crystal  system  functional  remark  initial-state gallium 1s core-electron binding energy minus its mean value in the film without defects [eV]  initial-state Ga 1s core-level shift (CLS) from the same atom's binding energy in the pristine structure [eV]
amorphous InGaZnO$_{4}$ with a low mass density of 5.53 g cm⁻³  Ga atom (bonded to 5 O; 3.93 Å from the defect) at an O vacancy (charge +2; the missing O was bonded to 2 In and 1 Ga; nearest metals In at 2.4 Å, In at 2.5 Å, Ga at 2.9 Å, Ga at 3.0 Å and Zn at 3.1 Å)  DFT (r2SCAN)  not checked against measurements; a learned potential made the glass; without the cell's charged background, about 0.2 eV higher per unit of positive charge; with the core hole its sign may differ  -0.15  0.05